First-principles data

Within PET-OMat-S (machine-learned potential), rhombohedral GePb4S2Se3 [No. 160] (remark: without LO-TO splitting) is found to have a highest Γ-point phonon frequency of 220 cm-1.
trigonal Al5InNSb5 [No. 156] was studied in MACE-MPA-0 (machine-learned potential), where its atomic volume equals 28 Å³ per atom.
tetragonal MoZn [No. 139] ((100)-plane biaxial strain: +2%) was studied in WC, where its DOS near EF (about ±0.2 eV) equals 0.391 states/eV per atom.
Within hybrid DFT (HSE06), orthorhombic Cd2CuSe4Sn [No. 44] is found to have a DOS near EF (about ±0.2 eV) of 0.192 states/eV per atom.
Within rev-vdW-DF2, trigonal AgGaP2Se6 [No. 163] (remark: doubtful) is found to have a reciprocal of the direction-averaged inverse hole effective mass of 1.000 m0.
hexagonal Al3GeIrSnY3 [No. 174] (ε = +1.5% along [11-20], all other strain components zero) was studied in HISS, where its DOS near EF (about ±0.2 eV) equals 0.202 states/eV per atom.
Within OFR2, ScInPbCl6 [P312] is found to have an atomic volume of 30 Å³ per atom.
Within PET-OMat-S (machine-learned potential), tetragonal CrN4NbZr2 [No. 119] (remark: without LO-TO splitting) is found to have a highest Γ-point phonon frequency of 549 cm-1.